Calculated properties

- SnZn3O4 [P3m1], at 4 GPa: PET-OMat-S (machine-learned potential) atomic volume 13.4 Å³ per atom